Calculations on the gas-phase reaction CH2CHCCH → CHCHCCH + H with r²SCAN+rVV10//PBE0-D3(BJ) (remark: not checked against measurements) yield an enthalpy of reaction at 298 K of 451.2 kJ/mol.
With ωB97M-V//PBE0-D3(BJ), we obtain for the gas-phase reaction CH3CH(CH3)CH(CH3)CH3 → CH3CH(CH3)CHCH3 + CH3 (remark: not checked against measurements) an enthalpy of reaction at 298 K of 364.0 kJ/mol.
Calculations on the gas-phase reaction MoOCl4 + H2O → MoOCl3(OH) + HCl with ωB97M-V//PBE0-D3(BJ) (remark: not checked against measurements) yield an enthalpy of reaction at 298 K of 1.3 kJ/mol, a ΔGr at 298 K and 1 bar of -1 kJ/mol, a ΔGr at 500 K and 1 bar of -3 kJ/mol and a ΔGr at 700 K and 1 bar of -4 kJ/mol.
With ωB97M-V//PBE0-D3(BJ), we obtain for the gas-phase reaction Sb(OiPr)3 + NH3 → Sb(NH2)(OiPr)2 + iPrOH (remark: not checked against measurements) an enthalpy of reaction at 298 K of 35.9 kJ/mol, a ΔGr at 298 K and 1 bar of 24 kJ/mol, a ΔGr at 500 K and 1 bar of 14 kJ/mol and a ΔGr at 700 K and 1 bar of 2 kJ/mol.
Calculations on the gas-phase ligand exchange MoO2(acac)2 + AlH3 → MoH(O)2(acac) + AlH2(acac) (acac: acetylacetonate) with PBE0-D3(BJ)//ωB97X-D3(BJ) (remark: not checked against measurements) yield a ΔH_rxn at 298 K of -146.0 kJ/mol.
Calculations on the gas-phase reaction Hf(N(CH3)2)3Cp → Hf(N(CH3)2)2Cp + N(CH3)2 with r²SCAN+rVV10//PBE0-D3(BJ) (remark: not checked against measurements) yield an enthalpy of reaction at 298 K of 350.3 kJ/mol.
Calculations on the gas-phase reaction Sb(OiPr)3 → Sb(OH)(OiPr)2 + propene with ωB97M(2)//PBE0-D3(BJ) (remark: not checked against measurements) yield an enthalpy of reaction at 298 K of 62.0 kJ/mol.
With ωB97M-V//ωB97X-D3(BJ), we obtain for the gas-phase oxidative addition Ir(MeCp) + CH3CH2I → Ir(C2H5)(MeCp)I (remark: this method missed its lab check on transition metals' reaction enthalpies; strong spin-orbit coupling is left out) a ΔH_rxn at 298 K of -378.8 kJ/mol, a reaction Gibbs energy ΔrG at 100 °C and 1 bar of -306.9 kJ/mol, a reaction Gibbs energy ΔrG at 200 °C and 1 bar of -286.9 kJ/mol, a reaction Gibbs energy ΔrG at 300 °C and 1 bar of -266.9 kJ/mol and a reaction Gibbs energy ΔrG at 400 °C and 1 bar of -246.9 kJ/mol.